Computed values

We ran r2SCAN+rVV10 on the band of the Si-O stretch of OH bonded to Hf and Si (one mode per cell) at the reacting site before the step O-HfCl(OH)2* + H2O → O-Hf(OH)3* + HCl (earlier: HfCl4 binds at O-H and loses Cl as HCl, then H2O replaces the grafted group's Cl with OH, releasing HCl (twice)) on α-cristobalite SiO2(101) with 4.9 single silanols per nm² (1.6 nm² cell) (remark: not checked against measurements) and found that its infrared intensity I_⊥ (per cell, field perpendicular to the surface plane) is 40 km/mol.